CuAgSbO3 (space group Pc) by DFT (r2SCAN) => electron band mass 1.89 m_0
C$_2$HgN$_2$ (space group No. 122), under +1.5% shear between [110] and [001] by EV93 => electron band mass 1.54 m_0
indium sulphide (space group No. 167), uniaxial [11-20] strain of +1% by DFT (r2SCAN) => electron band mass 0.10 m_0
Ca$_3$MgZn$_2$N$_2$P$_2$ (space group No. 6) by r2SCAN+D4 => electron band mass 0.75 m_0